Relaxed structures from a DFT study of these cases:
- the reaction In* + F* + Hdmae(g) → In(dmae)* + HF(g) (dmae = 2-dimethylaminoethoxide) at a top In atom (originally bonded to 3 O and 3 F) on fluorinated bixbyite In2O3(111), with 3.4 F per nm²
- the reaction In(dmae)* + 2 F* → In vacancy + InF2(dmae)(g) (dmae = 2-dimethylaminoethoxide) at a top In atom (originally bonded to 3 O and 3 F) on fluorinated bixbyite In2O3(111), with 3.4 F per nm²
- the reaction In* + 3 F* → In vacancy + InF3(g) at a top In atom (originally bonded to 3 O and 3 F) on fluorinated bixbyite In2O3(111), with 3.4 F per nm²
- the reaction In* + 3 F* + Hdmae(g) → In vacancy + InF2(dmae)(g) + HF(g) (dmae = 2-dimethylaminoethoxide) at a top In atom (originally bonded to 3 O and 3 F) on fluorinated bixbyite In2O3(111), with 3.4 F per nm²
- a top In atom (originally bonded to 3 O and 3 F) carrying 1 dmae (the surface has 1 F fewer; dmae = 2-dimethylaminoethoxide) on fluorinated bixbyite In2O3(111), with 3.4 F per nm²

They can include metastable forms and reference structures, such as a clean host or a free molecule. Learned potentials proposed many of the starting structures, and made any amorphous part.

A slab (C4F11H10In48NO67), relaxed in r2SCAN+rVV10 with the first 43 atoms held:
141
Lattice="14.3236 0 0 -7.1618 12.4046 0 0 0 27.5" pbc="T T F"
F 4.151 0.143 6.001
F 12.12 3.526 6
F 5.206 8.733 6
F -0.077 6.39 6.285
F 1.662 9.144 6.285
F -1.592 9.274 6.285
O 3.451 6.006 6.653
O -3.689 6.41 6.653
O 0.23 12.391 6.653
O 8.844 3.03 6.839
O 5.36 3.228 6.839
O 7.274 6.145 6.839
O 10.521 0.148 6.889
O 2.026 3.216 6.889
O 8.93 9.039 6.889
In -1.907 5.341 7.19
In 3.485 8.084 7.189
In -1.586 11.382 7.19
In 3.672 1.929 7.34
In 7.034 1.99 7.258
In 10.812 2.217 7.339
In 9.079 5.097 7.258
In 5.366 5.315 7.258
In 6.993 8.256 7.339
In -0.003 8.269 7.433
In 1.715 5.209 7.535
In -3.512 8.311 7.535
In 1.789 11.287 7.535
In 0.351 2.24 7.654
In -5.401 10.977 7.653
In 5.042 11.591 7.654
O 1.878 0.639 7.798
O 12.827 1.309 7.797
O 6.772 10.455 7.797
O -0.246 4.362 8.107
O 3.502 10.012 8.106
O -3.265 10.432 8.107
O 5.278 0.785 8.201
O 11.001 4.179 8.202
O 5.2 7.438 8.201
O -1.668 7.31 8.318
O 1.661 7.307 8.317
O -0.001 10.191 8.318
O 7.326 2.229 9.338
O 5.444 4.948 9.329
O 8.715 5.199 9.33
O 10.55 1.842 9.544
O 3.481 2.345 9.531
O 7.436 8.207 9.533
O 1.935 4.874 9.708
O -3.922 8.278 9.7
O 1.97 11.645 9.722
O 0.287 2.017 9.835
O -5.555 11.139 9.818
O 5.264 11.649 9.837
In 2.065 0.867 10.136
In 6.883 10.175 10.134
In 5.423 1.291 10.204
In 12.528 1.346 10.176
In 10.49 4.042 10.205
In 5.556 7.073 10.214
In 0.001 4.135 10.309
In -3.584 10.329 10.298
In 3.579 10.36 10.339
In 7.154 4.125 10.361
In 8.777 1.195 10.519
In 3.821 4.218 10.467
In 1.785 6.924 10.468
In 8.892 6.973 10.46
In -2.069 7.389 10.465
In 0.274 10.476 10.474
O -0.293 6.248 10.786
O 1.923 9.024 10.786
O -1.615 9.525 10.76
O -1.928 3.399 10.929
O -3.256 12.373 10.925
O 5.172 9.052 10.954
O 6.885 0.055 11.127
O 10.837 5.922 11.124
O 3.759 6.425 11.133
O 5.589 3.045 11.379
O 8.881 3.315 11.384
O 6.986 6.025 11.379
O 7.225 10.451 12.233
O 1.664 0.976 12.274
O 12.619 0.959 12.327
O 0.25 3.926 12.515
O 3.324 4.089 12.472
O 9.02 7.459 12.462
O -3.886 10.197 12.482
O 9.144 0.838 12.552
O 3.614 10.695 12.589
O 1.486 6.974 12.832
O -1.884 7.614 12.813
O 0.339 10.17 12.755
In -1.779 9.678 12.948
In -0.354 6.03 12.967
In 2.102 9.097 12.969
In -1.718 3.055 13.085
In 5.378 9.428 13.122
In -3.681 12.345 13.088
In 7.165 12.391 13.084
In 7.249 0.037 13.293
In 3.495 6.065 13.326
In 10.643 6.333 13.317
In 1.891 2.924 13.443
In 8.749 9.291 13.408
In 8.949 2.959 13.46
In 5.218 3.185 13.457
In 7.275 6.286 13.457
In 10.805 0.16 13.674
O -1.816 11.608 13.746
O -2.018 5.053 13.758
O 3.786 8.147 13.777
O 7.026 2.146 13.879
O 8.953 5.054 13.889
O 5.452 5.255 13.886
O 3.658 1.842 14.004
O 10.887 2.313 14.045
O 6.933 8.31 14.024
F 0.085 1.872 14.343
F -5.496 11.419 14.294
O 5.733 11.363 14.365
F -4.137 8.145 14.633
F 2.171 4.752 14.653
F 1.547 11.811 14.662
C 6.038 11.388 15.763
H 3.669 10.212 15.943
H 7.102 11.583 15.925
H 12.716 1.054 16.049
N 3.797 12.332 16.074
H 5.82 10.409 16.199
C 12.385 0.077 16.412
H 9.149 0.928 16.421
H 10.593 1.969 16.396
H 2.223 11.026 16.54
C 3.306 11.028 16.57
C 10.193 1.01 16.72
H 12.519 0.051 17.503
H 3.654 10.866 17.598
H 10.267 0.922 17.811

A slab (C4F11H10In48NO67), relaxed in r2SCAN+rVV10 with the first 43 atoms held:
141
Lattice="14.3236 0 0 -7.1618 12.4046 0 0 0 27.5" pbc="T T F"
F 4.151 0.143 6.001
F 12.12 3.526 6
F 5.206 8.733 6
F -0.077 6.39 6.285
F 1.662 9.144 6.285
F -1.592 9.274 6.285
O 3.451 6.006 6.653
O -3.689 6.41 6.653
O 0.23 12.391 6.653
O 8.844 3.03 6.839
O 5.36 3.228 6.839
O 7.274 6.145 6.839
O 10.521 0.148 6.889
O 2.026 3.216 6.889
O 8.93 9.039 6.889
In -1.907 5.341 7.19
In 3.485 8.084 7.189
In -1.586 11.382 7.19
In 3.672 1.929 7.34
In 7.034 1.99 7.258
In 10.812 2.217 7.339
In 9.079 5.097 7.258
In 5.366 5.315 7.258
In 6.993 8.256 7.339
In -0.003 8.269 7.433
In 1.715 5.209 7.535
In -3.512 8.311 7.535
In 1.789 11.287 7.535
In 0.351 2.24 7.654
In -5.401 10.977 7.653
In 5.042 11.591 7.654
O 1.878 0.639 7.798
O 12.827 1.309 7.797
O 6.772 10.455 7.797
O -0.246 4.362 8.107
O 3.502 10.012 8.106
O -3.265 10.432 8.107
O 5.278 0.785 8.201
O 11.001 4.179 8.202
O 5.2 7.438 8.201
O -1.668 7.31 8.318
O 1.661 7.307 8.317
O -0.001 10.191 8.318
O 7.326 2.229 9.338
O 5.444 4.948 9.329
O 8.715 5.199 9.33
O 10.55 1.842 9.544
O 3.481 2.345 9.531
O 7.436 8.207 9.533
O 1.935 4.874 9.708
O -3.922 8.278 9.7
O 1.97 11.645 9.722
O 0.287 2.017 9.835
O -5.555 11.139 9.818
O 5.264 11.649 9.837
In 2.065 0.867 10.136
In 6.883 10.175 10.134
In 5.423 1.291 10.204
In 12.528 1.346 10.176
In 10.49 4.042 10.205
In 5.556 7.073 10.214
In 0.001 4.135 10.309
In -3.584 10.329 10.298
In 3.579 10.36 10.339
In 7.154 4.125 10.361
In 8.777 1.195 10.519
In 3.821 4.218 10.467
In 1.785 6.924 10.468
In 8.892 6.973 10.46
In -2.069 7.389 10.465
In 0.274 10.476 10.474
O -0.293 6.248 10.786
O 1.923 9.024 10.786
O -1.615 9.525 10.76
O -1.928 3.399 10.929
O -3.256 12.374 10.925
O 5.172 9.052 10.954
O 6.885 0.055 11.127
O 10.837 5.922 11.124
O 3.759 6.425 11.133
O 5.589 3.045 11.379
O 8.881 3.315 11.384
O 6.986 6.025 11.379
O 7.225 10.451 12.233
O 1.664 0.976 12.275
O 12.619 0.959 12.327
O 0.25 3.926 12.515
O 3.324 4.089 12.472
O 9.02 7.459 12.462
O -3.886 10.197 12.482
O 9.144 0.838 12.551
O 3.614 10.695 12.589
O 1.487 6.974 12.832
O -1.884 7.614 12.813
O 0.34 10.171 12.756
In -1.779 9.678 12.948
In -0.354 6.03 12.967
In 2.102 9.097 12.969
In -1.718 3.055 13.085
In 5.378 9.428 13.121
In -3.681 12.345 13.088
In 7.164 12.391 13.084
In 7.249 0.037 13.293
In 3.495 6.065 13.326
In 10.643 6.333 13.317
In 1.891 2.924 13.443
In 8.749 9.291 13.408
In 8.949 2.959 13.46
In 5.218 3.185 13.457
In 7.275 6.286 13.457
In 10.804 0.159 13.675
O -1.816 11.608 13.747
O -2.018 5.053 13.758
O 3.786 8.147 13.777
O 7.026 2.146 13.879
O 8.953 5.054 13.889
O 5.452 5.255 13.886
O 3.658 1.842 14.004
O 10.887 2.313 14.045
O 6.933 8.31 14.024
F 0.084 1.872 14.342
F -5.496 11.419 14.294
O 5.733 11.363 14.365
F -4.137 8.145 14.633
F 2.171 4.752 14.653
F 1.548 11.811 14.662
C 6.038 11.387 15.763
H 3.668 10.213 15.944
H 7.102 11.581 15.925
H 12.717 1.054 16.049
N 3.797 12.332 16.075
H 5.819 10.408 16.199
C 12.385 0.077 16.412
H 9.151 0.93 16.422
H 10.595 1.969 16.396
H 2.223 11.028 16.541
C 3.306 11.029 16.571
C 10.194 1.011 16.72
H 12.52 0.051 17.503
H 3.654 10.867 17.599
H 10.268 0.924 17.811

A slab (C4F11H10In48NO67), relaxed in r2SCAN+rVV10 with the first 43 atoms held:
141
Lattice="14.3236 0 0 -7.1618 12.4046 0 0 0 27.5" pbc="T T F"
F 4.151 0.143 6.001
F 12.12 3.526 6
F 5.206 8.733 6
F -0.077 6.39 6.285
F 1.662 9.144 6.285
F -1.592 9.274 6.285
O 3.451 6.006 6.653
O -3.689 6.41 6.653
O 0.23 12.391 6.653
O 8.844 3.03 6.839
O 5.36 3.228 6.839
O 7.274 6.145 6.839
O 10.521 0.148 6.889
O 2.026 3.216 6.889
O 8.93 9.039 6.889
In -1.907 5.341 7.19
In 3.485 8.084 7.189
In -1.586 11.382 7.19
In 3.672 1.929 7.34
In 7.034 1.99 7.258
In 10.812 2.217 7.339
In 9.079 5.097 7.258
In 5.366 5.315 7.258
In 6.993 8.256 7.339
In -0.003 8.269 7.433
In 1.715 5.209 7.535
In -3.512 8.311 7.535
In 1.789 11.287 7.535
In 0.351 2.24 7.654
In -5.401 10.977 7.653
In 5.042 11.591 7.654
O 1.878 0.639 7.798
O 12.827 1.309 7.797
O 6.772 10.455 7.797
O -0.246 4.362 8.107
O 3.502 10.012 8.106
O -3.265 10.432 8.107
O 5.278 0.785 8.201
O 11.001 4.179 8.202
O 5.2 7.438 8.201
O -1.668 7.31 8.318
O 1.661 7.307 8.317
O -0.001 10.191 8.318
O 7.314 2.24 9.328
O 5.452 4.948 9.325
O 8.719 5.212 9.326
O 10.552 1.849 9.53
O 3.48 2.333 9.532
O 7.437 8.23 9.544
O 1.932 4.867 9.699
O -3.911 8.295 9.704
O 1.988 11.636 9.72
O 0.298 2.024 9.829
O -5.573 11.133 9.848
O 5.262 11.645 9.84
In 12.541 1.359 10.133
In 2.057 0.864 10.152
In 5.422 1.282 10.209
In 10.492 4.056 10.205
In 5.554 7.092 10.223
In 6.866 10.179 10.214
In 0 4.141 10.303
In -3.581 10.337 10.308
In 3.599 10.327 10.345
In 7.157 4.134 10.358
In 3.825 4.211 10.444
In 8.895 6.987 10.45
In 8.763 1.202 10.459
In 1.776 6.917 10.459
In -2.065 7.403 10.465
In 0.282 10.492 10.467
O -0.302 6.253 10.773
O 1.899 9.024 10.785
O -1.598 9.541 10.786
O -1.927 3.415 10.91
O -3.262 12.375 10.934
O 5.182 9.04 11.012
O 6.883 0.045 11.13
O 10.846 5.936 11.119
O 3.751 6.405 11.103
O 5.601 3.038 11.375
O 8.882 3.331 11.375
O 6.993 6.032 11.367
O 1.664 0.97 12.3
O 12.66 0.996 12.251
O 3.327 4.054 12.446
O 9.046 7.484 12.442
O 7.135 10.485 12.368
O 9.137 0.846 12.459
O 0.255 3.937 12.505
O -3.879 10.222 12.511
O 3.635 10.651 12.594
O 1.471 6.954 12.803
O -1.874 7.639 12.822
O 0.392 10.213 12.843
In -0.366 6.035 12.955
In 2.11 9.057 12.951
In -1.753 9.701 12.966
In -1.71 3.078 13.07
In -3.663 12.351 13.105
In -0.009 0.032 13.164
In 7.341 0.02 13.324
In 3.491 6.01 13.283
In 10.647 6.354 13.311
In 5.338 9.422 13.34
In 10.862 0.222 13.434
In 1.894 2.919 13.439
In 7.289 6.263 13.435
In 8.753 9.3 13.415
In 8.961 2.965 13.452
In 5.242 3.155 13.453
O -2.024 5.066 13.749
O 3.756 8.048 13.719
O -1.769 11.632 13.75
O 7.06 2.12 13.874
O 8.969 5.057 13.876
O 5.465 5.224 13.873
O 3.67 1.841 14.015
O 10.894 2.298 14
O 6.982 8.266 14.006
F 0.085 1.93 14.349
F -5.528 11.424 14.348
O 5.506 11.817 14.46
F 2.192 4.741 14.642
F -4.146 8.144 14.644
F 1.926 12.035 14.695
H 3.25 10.651 15.757
N 5.032 9.487 15.897
C 5.619 11.88 15.886
H 4.823 7.401 15.967
H 3.035 8.91 15.991
H 6.958 10.223 16.139
H 13.567 0.18 16.174
H 6.457 7.997 16.29
C 3.64 9.771 16.269
H 4.679 12.255 16.303
C 5.942 10.508 16.429
C 5.4 8.181 16.462
H 3.549 9.928 17.353
H 5.19 8.161 17.54
H 5.902 10.535 17.53

A slab (C4F11H10In48NO67), relaxed in r2SCAN+rVV10 with the first 43 atoms held:
141
Lattice="14.3236 0 0 -7.1618 12.4046 0 0 0 27.5" pbc="T T F"
F 4.151 0.143 6.001
F 12.12 3.526 6
F 5.206 8.733 6
F -0.077 6.39 6.285
F 1.662 9.144 6.285
F -1.592 9.274 6.285
O 3.451 6.006 6.653
O -3.689 6.41 6.653
O 0.23 12.391 6.653
O 8.844 3.03 6.839
O 5.36 3.228 6.839
O 7.274 6.145 6.839
O 10.521 0.148 6.889
O 2.026 3.216 6.889
O 8.93 9.039 6.889
In -1.907 5.341 7.19
In 3.485 8.084 7.189
In -1.586 11.382 7.19
In 3.672 1.929 7.34
In 7.034 1.99 7.258
In 10.812 2.217 7.339
In 9.079 5.097 7.258
In 5.366 5.315 7.258
In 6.993 8.256 7.339
In -0.003 8.269 7.433
In 1.715 5.209 7.535
In -3.512 8.311 7.535
In 1.789 11.287 7.535
In 0.351 2.24 7.654
In -5.401 10.977 7.653
In 5.042 11.591 7.654
O 1.878 0.639 7.798
O 12.827 1.309 7.797
O 6.772 10.455 7.797
O -0.246 4.362 8.107
O 3.502 10.012 8.106
O -3.265 10.432 8.107
O 5.278 0.785 8.201
O 11.001 4.179 8.202
O 5.2 7.438 8.201
O -1.668 7.31 8.318
O 1.661 7.307 8.317
O -0.001 10.191 8.318
O 7.313 2.244 9.33
O 5.439 4.944 9.331
O 8.713 5.202 9.325
O 10.561 1.847 9.539
O 3.485 2.339 9.532
O 7.438 8.218 9.53
O 1.923 4.865 9.715
O -3.917 8.299 9.7
O 1.974 11.644 9.708
O 0.292 2.021 9.836
O -5.562 11.134 9.831
O 5.261 11.653 9.839
In 2.066 0.865 10.138
In 6.876 10.183 10.147
In 5.427 1.286 10.207
In 12.538 1.361 10.186
In 10.52 4.047 10.221
In 5.554 7.059 10.208
In -0.013 4.126 10.333
In -3.582 10.333 10.306
In 3.575 10.334 10.31
In 7.16 4.133 10.365
In 8.891 6.983 10.441
In 8.764 1.208 10.462
In 3.816 4.209 10.47
In 1.777 6.912 10.468
In -2.064 7.407 10.46
In 0.279 10.491 10.467
O -0.301 6.249 10.783
O 1.893 9.015 10.788
O -1.599 9.54 10.778
O 5.178 9.034 10.932
O -3.245 12.365 10.917
O -1.921 3.39 10.986
O 6.888 0.049 11.129
O 10.824 5.956 11.091
O 3.752 6.413 11.134
O 5.598 3.04 11.382
O 8.892 3.333 11.379
O 6.986 6.03 11.377
O 1.687 0.949 12.262
O 12.652 0.957 12.321
O 7.165 10.465 12.292
O 9.001 7.491 12.443
O 9.136 0.851 12.463
O 3.317 4.057 12.472
O -3.885 10.214 12.51
O 3.621 10.651 12.512
O 0.26 3.936 12.563
O 1.476 6.955 12.848
O -1.882 7.649 12.814
O 0.387 10.212 12.825
In -0.385 6.042 12.953
In 2.108 9.07 12.969
In -1.755 9.704 12.959
In 5.356 9.391 13.1
In -3.651 12.345 13.079
In -7.147 12.385 13.135
In 7.343 0.013 13.32
In -1.647 3.058 13.259
In 3.498 6.032 13.326
In 10.608 6.366 13.277
In 10.851 0.176 13.429
In 8.738 9.299 13.44
In 1.9 2.888 13.459
In 8.973 2.956 13.454
In 5.242 3.153 13.461
In 7.264 6.28 13.455
O -2.099 5.089 13.651
O -1.766 11.629 13.747
O 3.788 8.115 13.751
O 7.065 2.114 13.879
O 8.947 5.054 13.877
O 5.459 5.225 13.878
O 3.683 1.82 14.021
O 10.889 2.236 14.049
O 6.914 8.301 14.013
F -5.544 11.375 14.337
F 5.487 11.476 14.335
O 0.162 1.745 14.405
F -4.163 8.128 14.642
F 1.961 11.921 14.644
F 2.272 4.73 14.7
H 0.328 5.405 15.734
C 0.043 1.559 15.826
H -1.41 5.822 15.895
H 13.427 1.034 16.029
N -0.974 3.781 16.007
H 0.865 0.931 16.184
H 11.298 4.121 16.214
C -0.609 5.176 16.25
H 1.048 3.38 16.287
H 11.785 2.462 16.516
C 0.086 2.904 16.506
C 12.073 3.5 16.664
H -0.453 5.37 17.323
H 0.028 2.775 17.599
H 12.129 3.713 17.743
